Calculated properties

r2SCAN+D3(BJ) run on Hf2ZrSeTe5 [No. 156], 2 GPa finished: lattice constant a = 3.881 Å, lattice constant c = 19.34 Å, density = 7.665 g/cm³, mean distance to the nearest neighbour = 2.822 Å, shortest distance from Se to its first shell of neighbours = 2.667 Å, longest distance from Se to its first shell of neighbours = 2.667 Å